Task: estimate the PBEsol result for EuCuSn2 [Cmcm, No. 63].
Answer: current-weighted MFP at room temperature 6.2 nm and current spin polarisation magnitude abs(P) 0.0 %

Task: estimate the PBEsol result for LaMn2Si2 [I4/mmm, No. 139].
Answer: current-weighted MFP at room temperature 0.81 nm and current spin polarisation magnitude abs(P) 0.0 %

Q: What does PBEsol give for MnTh2N3 [Immm, No. 71]?
A: The current-weighted MFP at room temperature is 11 nm and the current spin polarisation magnitude abs(P) is 0.0 %.

Q: What does PBEsol give for hexagonal Fe3Sn?
A: The current-weighted MFP at room temperature is 7.7 nm and the current spin polarization (majority spin positive) is 55 %.

Q: What does PBEsol give for Ni4Pt3 [Immm, No. 71]?
A: The current-weighted MFP at room temperature is 32 nm and the current spin polarization (majority spin positive) is 66 %.

Q: What does PBEsol give for MnIr5 [P2/m, No. 10]?
A: The current-weighted MFP at room temperature is 6.1 nm and the current spin polarisation magnitude abs(P) is 0.0 %.

Q: What does PBEsol give for NiPd [C2/m]?
A: The current-weighted MFP at room temperature is 61 nm and the current spin polarization (majority spin positive) is 85 %.

Q: What does PBEsol give for GdRhSi3 [I4mm, No. 107]?
A: The current-weighted MFP at room temperature is 6.5 nm and the current spin polarisation magnitude abs(P) is 0.0 %.